compound & space group & system & theory & result \\
\hline
CoNi$_3$Si$_4$ (cobalt nickel silicide) & Pm & (100)-plane biaxial strain: +3% & LDA & near-Fermi-level density of states (DOS, window half-width ≈ 0.2 eV) 0.302 states/eV per atom \\
Al$_2$As$_6$In$_5$Sb & Imm2 & - & PET-OMAD-S+D3(BJ) (machine-learned potential) & formation energy per atom -0.15 eV atom⁻¹ \\
WCoSi & Amm2 & - & rSCAN & near-Fermi-level density of states (DOS, window half-width ≈ 0.4 eV) 0.550 states/eV per atom \\
ordered CuS$_{0.6}$Se$_{0.4}$ & R3m & - & LDA & formation energy per atom -0.11 eV atom⁻¹ \\
Co2Pd3Si10 & I4/mmm & +1.6% biaxial strain in the (001) plane, other dimensions held & AM05 & calculated E$_{gap}$ 0.00 eV \\
ordered Sn$_{0.125}$Si$_{0.875}$C & P3m1 & - & HSE06@PBE & calculated smallest direct gap 3.452 eV \\
PtPd$_2$NiSi$_4$ (platinum palladium nickel silicide) & Pm & (010)-plane biaxial strain: +1% & SevenNet-0 (machine-learned potential) & energy relative to the unstrained structure 0.656 meV atom⁻¹; average in-plane stress (tensile positive) 0.735 GPa \\
PbSiGe2 & P3m1 & -1% biaxial strain in the (11-20) plane & PBE & calculated E$_{gap}$ 0.00 eV \\
GdLiOS & P4/nmm & (001)-plane biaxial strain: +1% & PBE & unit cell dimension a 3.918 Å; length of lattice vector c 8.558 Å; volumetric mass density 5.365 g/cc; average distance from each atom to its closest neighbor 2.356 Å; minimum first-shell distance around S 2.437 Å; first-shell S bond distance (max.) 2.437 Å \\
murdochite-type Ni6MnO8 & Fm-3m & - & PBE+U & maximum atom-resolved spin moment 3.120 Bohr magnetons \\
SrTaP2I & Ima2 & - & PBEsol & volumetric mass density 5.805 g/cc; average distance from each atom to its closest neighbor 2.627 Å; unit cell dimension a 9.445 Å; cell parameter along the b axis 7.348 Å; length of lattice vector c 7.542 Å; average distance from the I site to its 4 nearest neighbors 3.221 Å \\
lithium niobite (LiNbO$_2$) & - & (0001)-plane biaxial strain: +2% & PBE & effective mass of electrons 1.56 m_0 \\